Calculated properties

Crystal  System  Functional  Remark  Calculated mean energy of the lowest minority-spin V d level in the gap (above the valence band edge) [eV]  Calculated bottom of the lowest minority-spin V d level in the gap (above the valence band edge) [eV]  Calculated top of the lowest minority-spin V d level in the gap (above the valence band edge) [eV]  Filling of the lowest minority-spin V d level in the gap [%]  Share on V of the lowest minority-spin V d level in the gap [%]
V-doped 4H-SiC (P6₃mc, 1.3×10²¹ cm⁻³, 2.78% of C sites substituted)  ordered neutral dopants, h site next to 4 Si, undoped-host r2SCAN lattice, site symmetry Cs, no SOC  LAK on r²SCAN geometries  not checked against measurements; another form is close in energy, and other methods may prefer it  0.82  0.62  1.22  100  45